With r2SCAN+rVV10, we obtain for an isolated Ag atom adsorbed on graphene at +1.5% biaxial strain a nearest-neighbor C distance at the lowest-energy site of 2.65 Å, a vertical adatom height in the most favourable adsorption site, referenced to the clean surface's outermost atom of 2.68 Å, a Bader charge in the most favourable adsorption site of 0.03 e and an adatom local spin magnetic moment, magnitude, by Hirshfeld analysis at the energetically most favorable site of 0.84 μ_B.
With r²SCAN, we obtain for an In atom (bonded to 6 O at 2.16 to 2.29 Å) in amorphous In-Ga-Zn oxide (In:Ga:Zn = 2:3:1) (defect-free, quenched sample 4) (remark: such values missed their lab check, which had only other elements; a learned potential made the glass) a ¹¹⁵In nuclear quadrupole coupling constant (C_Q) of -116 MHz and a η (EFG) of 0.84.
With RPBE//rev-vdW-DF2, we obtain for the decomposition of CH3CH2OH* into CH3CH2O* and H* over Rh(111) with MeCp preadsorbed at 1.9 × 10¹⁴ cm⁻² (supercell area of 1.57 nm²) a transition-state energy relative to the separately adsorbed products of 0.48 eV.
Calculations on interstitial H near the interface of HfO2 on Si(001) (0.7 Å into the amorphous HfO2 from interface 1, the upper (001) face of Si against HfO2, bonded to 1 O at charge +1, bonded to 1 Hf + 1 Si at charge -1, Fermi level at the VBM of Si, against H2 molecules) with r²SCAN (remark: one site in one model; its rebonding leaves an atom further out short of a bond; not checked against measurements) yield a defect formation energy E_f for q = 0 of 1.53 eV.
Calculations on the etch step (*Si)Si(OH)3 + H2O(g) + H2O(g) → *SiH + H2O(g) + Si(OH)4(g) (H2O breaking the last Si-Si back bond, with a second H2O as the proton's relay; once the site has reacted with 2 H2O) on Si(110):H (1 H per top Si) (cell area 1.25 nm²) with transition-state theory on HSE06-D3(BJ)//r2SCAN+rVV10 with a CCSD(T) cluster correction (remark: r2SCAN+rVV10 missed its lab check on barriers; a lower path may exist; in some methods the barrier is that of a needless saddle; the relay never takes the proton; this method's largest rise lies between other states) yield a log₁₀[k(25 °C)/s⁻¹] for reaction from the adsorbed complex of -10.8, a log₁₀[k(250 °C)/s⁻¹] for reaction from the adsorbed complex of -1.0 and a log₁₀[k(600 °C)/s⁻¹] for reaction from the adsorbed complex of 4.2.
Calculations on a complex of a Mg-for-Al substitution and an Y-for-Al substitution in α-aluminium oxide in #167 (charge +2, spin 3/2, about C1 symmetry, nucleus: Al with 6 O at 1.83 to 2.00 Å, 1.89 Å from the atom with the most spin) with DD-PBE0 on HSE06 geometries yield a ²⁷Al C_Q of -3.26 MHz and a ∫(ρ↑ − ρ↓) dV over the atom's Voronoi cell of -0.009 electrons.
With HSE06-D3(BJ)//r2SCAN+rVV10 with a CCSD(T) cluster correction, we obtain for the reaction O-SiMe(OMe)2* + H2O → O-SiMe(OH)(OMe)* + MeOH (co-reactant's ligand exchange; following O-H* + SiMe(OMe)3 → O-SiMe(OMe)2* + MeOH; the grafted Si is bonded to one O of the surface) on α-cristobalite SiO2(101) slab with 4.9 single Si–OH groups per square nanometer of surface (cell area 1.63 nm²) (remark: r2SCAN+rVV10 missed its lab check on barriers; a higher saddle may lie on the way) an activation energy from the adsorbed state of 1.43 eV, a ΔE_TS (vs. separated reactants) of 0.74 eV and an activation barrier for the reverse reaction, starting from the adsorbed products of 1.41 eV.
With r²SCAN, we obtain for Nb_Zn-doped MgZnO2 (Pmc21) at 6.25% site fraction, 1.3×10²¹ Nb/cm³ (ordered alloy, neutral dopants in a periodic supercell, undoped r2SCAN lattice parameters, without SOC) (remark: the same calculation in HSE06 missed its lab check) a calculated electron-induced band gap change in the pristine host (jellium model, equal carrier density) of -0.030 eV, a blue shift of the absorption edge of the undoped host at the same electron concentration in jellium of 1.085 eV, an optical effective mass of the undoped host with the same number of electrons added in a jellium background of 0.505 m₀ and an unscreened ω_p of the jellium-compensated pristine host at equal electron concentration of 1.90 eV.
With harmonic transition-state theory on optB88-vdW//rev-vdW-DF2, we obtain for the reaction SiBr3CH3* → SiBr2CH3* + Br* on Si/Ti-terminated C54-TiSi2(131) (axes a < b < c) (remark: the same calculation in rev-vdW-DF2 missed its lab check on barriers) a log10 of the rate constant of the forward reaction in s⁻¹ at 200 °C of 12.4, a log10 of the rate constant of the forward reaction in s⁻¹ at 300 °C of 12.5, a log10 of the rate constant of the forward reaction in s⁻¹ at 400 °C of 12.6, a log10(k_rev/s⁻¹) at 300 °C, per site at unit coverages of -8.3 and a log10 of the probability of reaction per surface impingement from the gas at 300 °C of 0.0.
With optB88-vdW//rev-vdW-DF2, we obtain for hydrogen abstraction from NH3* by hfac* yielding NH2* and Hhfac* on the (100) face of iridium (Hhfac: hexafluoroacetylacetone (enol), hfac: hexafluoroacetylacetonate) (remark: not checked against measurements) a ΔE_rxn (species adsorbed separately) of -0.17 eV.
Calculations on the reaction WF5* → WF4* + F* (further dissociation; following WF6 → WF5* + F*; the grafted W is bonded to two O of the surface) on bare monoclinic ZrO2(-111) (1.33 nm² supercell) with ωB97M-V//r2SCAN+rVV10 (remark: not checked against measurements) yield a ΔE_rxn of -0.11 eV and a ΔE_r (product at best site found) of -0.87 eV.
With rev-vdW-DF2//r2SCAN+rVV10, we obtain for Cl2 adsorbed on hydroxylated monoclinic HfO2(-111), with 2.3 terminal OH, 2.3 bridging OH and 2.3 H2O per nm² (coverage 0.76 per nm², intact) (remark: not checked against measurements) a ΔE_ads (negative means binding) of -0.69 eV.
Calculations on a surface Co atom (bonded to 9 Co, and to W of the adsorbate; 0.1 Å below the adsorbate-free surface's top heavy atom) beside intact adsorbed WCl5 on bare Co(0001) (coverage 1.19 per nm²) with PBEsol ΔSCF on r2SCAN+rVV10 geometries (remark: its lab check passed, but had no case like this; about the mean of a spin-split line) yield a XPS chemical shift of Co 2p3/2 from the substrate component of 0.00 eV.
With r²SCAN, we obtain for an extra Sb atom in amorphous MoN (relaxed from the largest voids, mean over sites) (remark: not checked against measurements; a learned potential made the glass; an estimate, as the glass settled further at some sites) a solution energy relative to bulk Sb of 2.05 eV.
With r2SCAN+rVV10//rev-vdW-DF2, we obtain for chlorine adatom on Al-terminated Al3Ta(110) bearing 17.2 preadsorbed Al atoms per square nanometre (supercell area of 1.4 nm²) (remark: the same calculation in rev-vdW-DF2 missed its lab check on clean surfaces) a binding energy to the surface (negative if bound) of -3.85 eV and an adsorption energy relative to that on the clean surface (positive = destabilized) of 0.07 eV.
With HSE06, we obtain for interstitial H near the interface of Al2O3 on cation-terminated In0.5Ga0.5As(001) (4.3 Å into the In0.5Ga0.5As from interface 1, the upper cation-terminated (001) face of In0.5Ga0.5As against Al2O3, bonded to 1 As at charge +1, bonded to 1 Ga at charge -1) (remark: one site in one model) a total spin moment in charge state 0 of 1 μ_B, a nearest-neighbor distance of the H atom, to Ga, charge state 0 of 1.698 Å, a Q(H) from IAO analysis, charge state 0 of -0.07 e and a Hirshfeld spin population of the most spin-polarized atom, As, charge state 0 of 0.34 μ_B.